First-principles data

When MgPb₂S₃ (P3̄m1) is calculated with PET-MAD-S 1.6 (machine-learned potential), the energy of formation is -0.99 eV/atom.
When a two-dimensional (2D) nanosheet of lead monoxide (PbO) is calculated with HSE06@PBE, the electron affinity is 1.86 eV.
We ran WC on SnP (I4mm) and found that its density of states within about 0.2 eV of the Fermi level is 0.253 states/eV per atom and its mean Fermi velocity is 13.47 10⁵ m/s.
We ran DFT (r2SCAN) on Ba4Co2Cr2O9 (Fmm2) and found that its largest spin moment on one atom is 2.800 μB.